{"compound": "Bi1 F6 K1 Tl1", "space_group": "Pmmm", "method": "HSEsol", "calculated smallest direct gap [eV]": 3.45, "bandgap calculated with spin–orbit coupling (SOC) [eV]": 2.93, "ρ [g/cm³]": 6.54, "energy above the convex hull of competing phases [meV atom⁻¹]": 38}
{"compound": "Ag2 F6 Li1", "space_group": "C2/c", "method": "HSEsol", "calculated smallest direct gap [eV]": 2.24, "ρ [g/cm³]": 4.96, "energy above the convex hull of competing phases [meV atom⁻¹]": 63}
{"compound": "Al2 Ge2 O7", "space_group": "P-1", "method": "DFT-HSE06", "calculated smallest direct gap [eV]": 5.53}
{"compound": "Cr2 Mo3 N6", "space_group": "Cm", "method": "DFT-HSE06", "calculated smallest direct gap [eV]": 0.28}
{"compound": "Au1 Hf1 O5 Ti1", "space_group": "Cmmm", "method": "r2SCAN+U", "calculated smallest direct gap [eV]": 0.08}
{"compound": "Be5 O24 Si6 Zn7", "space_group": "P1", "method": "DFT-HSE06", "calculated smallest direct gap [eV]": 5.74, "ρ [g/cm³]": 3.88, "energy above the convex hull of competing phases [meV atom⁻¹]": 25}
{"compound": "B3NO6", "space_group": "C2", "method": "DFT-HSE06", "calculated smallest direct gap [eV]": 2.91}
{"compound": "Fe1 Na1 O2", "space_group": "P4_12_12", "method": "DFT-HSE06", "calculated smallest direct gap [eV]": 4.68, "ρ [g/cm³]": 3.29, "energy above the convex hull of competing phases [meV atom⁻¹]": 7, "experimental value": "Fe1 Na1 O2 (phase not stated): density = 4.05 g/cm³"}
{"compound": "O1-CoO2", "space_group": "P-3m1", "method": "r2SCAN+U", "calculated smallest direct gap [eV]": 1.81}
{"compound": "Mo1 O7 V2", "space_group": "P2_1", "method": "HSE06+D3", "calculated smallest direct gap [eV]": 2.14, "ρ [g/cm³]": 4.98}
{"compound": "Ga1 Na1 Te2", "space_group": "I-42d", "method": "DFT-HSE06", "calculated smallest direct gap [eV]": 2.32, "bandgap calculated with spin–orbit coupling (SOC) [eV]": 2.11, "ρ [g/cm³]": 4.23, "energy above the convex hull of competing phases [meV atom⁻¹]": -2}
{"compound": "Cl4 Mg1 Y1", "space_group": "P-3m1", "method": "DFT-HSE06", "calculated smallest direct gap [eV]": 1.79}
{"compound": "Zn2O(CO3)", "space_group": "Cmcm", "method": "r2SCAN+rVV10", "calculated smallest direct gap [eV]": 3.55}
{"compound": "Li1 O2 Sm1", "space_group": "Pnma", "method": "r2SCANh", "remark": "4f levels left out", "calculated smallest direct gap [eV]": 5.79}
{"compound": "C1 K1 N1", "space_group": "P1", "method": "DFT-r2SCAN", "calculated smallest direct gap [eV]": 3.44}
{"compound": "In2 P2 Te1 Zn1", "space_group": "Pmn2_1", "method": "DFT-HSE06", "calculated smallest direct gap [eV]": 1.52}